Calculations on an O atom (bonded to 2 In, 1 Ga and 1 Zn; 3.88 Å from the defect) at an O vacancy holding one H (charge -1; as H on metal; the missing O was bonded to 1 In, 1 Ga and 1 Zn; nearest metals In at 1.6 Å, Ga at 1.7 Å, Zn at 2.5 Å, Zn at 2.7 Å and Ga at 3.7 Å) in a-InGaZnO₄ with HSE06 on r²SCAN geometries (remark: such values missed their lab check; a learned potential made the glass; metals trap two of the electrons, and in HSE06 such forms are almost never as stable as charge +1) yield a ¹⁷O NMR quadrupolar coupling parameter C_Q of -3.61 MHz.